compound	system	theory	remark	result
a free-standing (010) film of 6 cation layers cut from polar orthorhombic (Pca21) Hf0.5Zr0.5O2	polar axis c, Hf and Zr in alternate planes, with 2 HF taken up on each face per 27 Å² cell	one-shot HSE06 on r2SCAN+rVV10 orbitals and geometries	not checked against measurements; sensitive to the arrangement of H; the k-mesh can miss a band edge	ionisation potential averaged over the two faces 8.75 eV; electron affinity referenced to the mean vacuum level of the two surfaces 2.89 eV; calculated E$_g$ (counting any surface states) 5.85 eV
freestanding (110)-oriented monoclinic ZrO$_2$ (P21/c) thin film with a thickness of 8 cation layers	39 Å² surface cell, 4 H$_2$O added to each of the top and bottom faces	one-shot HSE06 on r2SCAN+rVV10 orbitals and geometries	not checked against measurements; some molecules are loosely bound and turn easily; sensitive to the arrangement of H; the k-mesh can miss a band edge	ionisation potential averaged over the two faces 7.56 eV; electron affinity referenced to the mean vacuum level of the two surfaces 2.06 eV; calculated E$_g$ (counting any surface states) 5.51 eV
substrate-free brookite-type TiO$_2$ film ((010) orientation, 8 cation layers)	Miller indices referred to a 9.2 × 5.4 × 5.1 Å cell, clean surface	r2SCAN+rVV10	not checked against measurements; the k-mesh can miss a band edge	ionisation potential averaged over the two faces 7.53 eV; electron affinity referenced to the mean vacuum level of the two surfaces 4.58 eV; calculated E$_g$ (counting any surface states) 2.95 eV
t-HfO$_2$ (112) slab in vacuum (P42/nmc, 8 cation layers)	reference cell for hkl: 3.6 × 3.6 × 5.2 Å, adsorbate loading per face: 1 H$_2$O per 36 Å²	r2SCAN+rVV10	not checked against measurements; it may have no barrier to the lower form; sensitive to the arrangement of H; only metastable; the k-mesh can miss a band edge	ionisation energy on the higher-vacuum-level side 7.58 eV; depth of the valence band maximum below the lower of the two surface vacuum levels 7.40 eV; EA (higher-vacuum-level surface) 2.78 eV; electron affinity of the surface with the lower vacuum level 2.60 eV; calculated E$_g$ (counting any surface states) 4.80 eV